DFT results

1. polar orthorhombic (Pca21) Hf0.5Zr0.5O2 with Lu on 12.5% of the cation sites and Ta on 12.5% of the cation sites, stress-free, one quasi-random Hf12Zr12Lu4Ta4O64 cell: hybrid DFT (HSE06) (remark: not checked against measurements) B_VRH 198 GPa, shear modulus (Voigt–Reuss–Hill average) 107 GPa
2. gas-phase dissociative ionization e⁻ + SiH2(NMe2)2 → SiH2(NMe2) + NMe2⁺ + 2 e⁻: r2SCAN-D4//ωB97X-D3(BJ) (remark: not checked against measurements; a ground state's spin is unsure; the ion is taken intact, though it has a lower isomer) thermochemical reaction threshold ΔE(0 K) 12.19 eV